First-principles data

Ga2GeSiO7 (Cm) by r2SCAN+D3(BJ)-ATM (remark: doubtful: it includes the strain energy of another functional's geometry) → E_f -2.2 eV atom⁻¹
GeWO5 (I4mm) by GGA-PBE → E_f -1.7 eV atom⁻¹
SrBe3O4 (P-62c) by r²SCAN → E_f -3.0 eV atom⁻¹
La2ZnZrO6 (Fm-3m) by MACE-MPA-0 (machine-learned potential) → E_f -2.9 eV atom⁻¹